Formula	Space group	Case	Method	Result
Ba5Se4Te	Immm	(100) surface, 4.7 Å film	PBEsol	γ_surf 0.49 J/m2
ZrAuAl2	Cmcm, no. 63	(010) face, 15.3 Å film	rMS-RPBEl	work function Φ 3.58 eV